Simulation summary

DFT (r2SCAN) run on hexagonal Zr₄AlC₃ (P6₃/mmc, hexagonal), Br in dilute solid solution finished: solution energy of Br on the C site = 1.24 eV, ΔH_sol(Br on C site) at saturation = 3.50 eV, relaxation volume of Br on the C site = 11.2 Å³
DFT (r2SCAN) run on orthorhombic Ti₃MoC₃ (Cmcm, orthorhombic), Br in dilute solid solution finished: solution energy of Br on the C site = 2.56 eV, ΔH_sol(Br on C site) at saturation = 4.21 eV, relaxation volume of Br on the C site = 12.3 Å³